{"formula": "Ba2Au3Zn", "sg": "#191", "xc": "r²SCAN", "K0 [GPa]": 47}